UO3 (uranyl oxide) (space group C2/m, No. 12)
functional: r²SCAN
incompressibility: 81 GPa

La4Mg3MnNi16 (space group P-43m, No. 215)
functional: r²SCAN
crystal density: 7.64 g/cm^3
cohesion energy: 4.33 eV per atom
N(EF): 0.671 per eV per atom

Lu2Ni2Sn (space group Immm, No. 71)
functional: r²SCAN
volume: 19 A^3/atom

Rb2S (rubidium sulphide) (space group P4_2/mnm, No. 136)
functional: r2SCAN+rVV10
E_form: -1.1 eV per atom
expt.: Rb2S (Fm-3m): formation enthalpy -361 kJ/mol, or -1.25 eV/atom (298 K)

Rb2Pt3Te4 (space group Fmmm, No. 69)
functional: r2SCAN+rVV10
crystal density: 7.55 g/cm^3
E_compound − E_competing phases: 32 meV per atom
cohesion energy: 4.00 eV per atom

AuGa2Te4 (space group I4/m)
functional: r²SCAN
E_form: -0.3 eV per atom

ScVBO4 (space group Pnma)
functional: r²SCAN
E_form: -2.9 eV per atom

BaSnSiS4 (space group Ama2, No. 40)
functional: GGA-PBE
E_form: -1.1 eV per atom

CuCN (cuprous cyanide) (space group P6_3mc, No. 186)
functional: r²SCAN
calculated energy gap: 1.3 eV

FeScO3 (space group Pnma, No. 62)
functional: r2SCAN+U
volume: 10 A^3/atom

Rb5Pd2Cl9 (space group C2/m, No. 12)
functional: r²SCAN
volume: 30 A^3/atom

MgNi6Si6 (space group P6/mmm)
functional: r²SCAN
net magnetic moment μ: 0.0 μB/atom

AgVO3 (silver vanadium trioxide) (space group R32, No. 155)
functional: GGA-PBE
crystal density: 1.14 g/cm^3
E_compound − E_competing phases: 48 meV per atom
cohesion energy: 5.10 eV per atom
expt.: AgVO3 (orthorhombic): density 5200 kg/m³

LiAlS2 (lithium aluminum disulfide) (space group I-42d, No. 122)
functional: HSEsol
calculated energy gap: 4.4 eV

elpasolite Cs2NaYBr6 (space group Fm-3m, No. 225)
functional: r2SCAN with spin-orbit coupling
VB-edge spin splitting Δv from r2SCAN: 0.000 meV
r2SCAN Rashba coefficient αR at the valence band maximum: 0.00 eV Å
spin-orbit split-off energy ΔSO of the conduction band in r2SCAN: 0.058 eV
CB-edge spin splitting Δc from r2SCAN: 0.000 meV
Rashba parameter at the conduction band minimum (r2SCAN): 0.00 eV Å

Gd3Mn3Cl (space group P-6m2)
functional: GGA-PBE
maximum magnetic moment on an individual atom: 7.16 μ_B
volume magnetization μ0M: 1.55 T
modulus of the electron spin polarization P(EF): 29 %